[RPBE] 2H-WSe2, complex formed by rhenium incorporated on the tungsten sublattice and hydrogen in an interstitial position, 2H polytype, at the measured lattice, charge +1, C2v symmetry, local vibrational mode: the highest of 3: harmonic wavenumber for a supercell of 72 lattice sites with single-k-point sampling = 1357 1/cm